Simulation summary

trigonal RbK2Br3 (P-3m1, no. 164), at the lattice parameters of RbK2I3 by GW (G0W0 from HSE06) => calculated lowest direct band-gap energy E_dir 7.085 eV